{"compound": "BeWO₃", "space_group": "P2₁/c", "system": "partner: Ru(0001), face: (0 0 1)", "method": "DFT (PBEsol)", "Wad on Ru(0001) (PBEsol) [J/m^2]": 1.27, "PBEsol-calculated adhesion-to-cohesion ratio for contact with ruthenium (0001)": 0.21, "interface energy with Ru(0001) (PBEsol) [J/m^2]": 2.27}